| Crystal | Symmetry | System | Method | Result | experiment |
|---|---|---|---|---|---|
| Y2Co7B3 (yttrium cobalt boride) | P6/mmm, #191 | - | PBE | a 5.026 Å; unit-cell parameter c 12.73 Å | a = 5.036 Å (298 K) |
| ordered ZnS0.75Te0.25 | Cm, #8 | under biaxial strain of -3% in the (001) plane | r2SCAN | a 14.16 Å; unit-cell parameter b 3.826 Å; unit-cell parameter c 6.877 Å; theoretical density 4.810 g/cc; ⟨dNN⟩ 2.348 Å; minimum first-shell distance around Zn 2.298 Å | - |
| zirconium nitride | P63/mmc, #194 | - | PBEsol | a 3.165 Å; unit-cell parameter c 5.441 Å; theoretical density 7.404 g/cc; ⟨dNN⟩ 2.278 Å; minimum first-shell distance around Zr 2.278 Å; d_max from Zr to its first coordination shell 2.278 Å | ZrN (rocksalt, Fm-3m): density 7.3 g/cm³ (X-ray density) |
| CoPt7Ni6 | C2/m | +1.5% uniaxial strain along [001] | LDA | a 8.008 Å; unit-cell parameter b 3.739 Å; unit-cell parameter c 12.02 Å; theoretical density 16.71 g/cc; ⟨dNN⟩ 2.569 Å; minimum first-shell distance around Ni 2.567 Å | - |
| Fe3Ni3Se8 (iron nickel selenide) | C2/m, #12 | under biaxial strain of -1.5% in the (001) plane | LDA | a 11.35 Å; unit-cell parameter b 3.465 Å; unit-cell parameter c 11.94 Å; theoretical density 7.763 g/cc; ⟨dNN⟩ 2.317 Å; minimum first-shell distance around Se 2.281 Å | - |
| Ge5Si2C | P3m1 | -3% uniaxial strain along [11-20] | PBEsol | a 3.783 Å; unit-cell parameter c 12.58 Å; theoretical density 4.691 g/cc; ⟨dNN⟩ 2.243 Å; minimum first-shell distance around C 2.010 Å; d_max from C to its first coordination shell 2.291 Å | - |
| ordered Hg0.5Zn0.5Se | P63mc, #186 | - | PBEsol | a 4.147 Å; unit-cell parameter c 13.75 Å; theoretical density 6.878 g/cc; ⟨dNN⟩ 2.503 Å | - |
| Pt3Ni3Sn2 | P-4m2 | -1.6% uniaxial strain along [110] | PBEsol | a 3.817 Å; unit-cell parameter c 7.835 Å; theoretical density 14.53 g/cc; ⟨dNN⟩ 2.674 Å; minimum first-shell distance around Ni 2.673 Å; d_max from Ni to its first coordination shell 2.771 Å | - |